Pb3Zn2S5 (R-3m)
functional: rev-vdW-DF2
remark: doubtful: the gap is so narrow that the bands may be inverted
harmonic mean of the directional hole effective masses: 0.245 m0

AlSiO3 (P-31m)
functional: LAK
harmonic mean of the directional hole effective masses: 0.888 m0

Ag4ICl3 (Pm-3m)
functional: GFN1-xTB (tight binding)
harmonic mean of the directional hole effective masses: 0.551 m0
polycrystalline shear modulus in the Voigt-Reuss-Hill approximation: 11.45 GPa
Hill-averaged Young's modulus: 32.22 GPa
ω_max(Γ) of the simulation cell: 165.4 1/cm
Poisson's ratio (Voigt–Reuss–Hill average): 0.407
polycrystalline longitudinal elastic wave velocity vl: 3.546 km s⁻¹

ZnInF5 (C2/c)
functional: DFT-LDA
harmonic mean of the directional hole effective masses: 1.893 m0